## Sr2ZrWO6 (P-1)
DFT-HSE06 results
calculated band gap: 0.7 eV

## TaNb2Ru (P4/mmm)
DFT-r2SCAN results
mean Bader basin volume (Ta): 17.1 Å³
mean Bader basin volume (Nb): 15.0 Å³
mean Bader basin volume (Ru): 19.9 Å³

## LaPdZn4 (Pmma)
DFT-r2SCAN results
electrons per atom (filled shells, Zn 3d): 10
band centre from the Fermi level (filled shells, Zn 3d): -7.37 eV

## AgCuF3 (P6_3/mmc)
DFT-HSE06 results
calculated least direct gap: 2.83 eV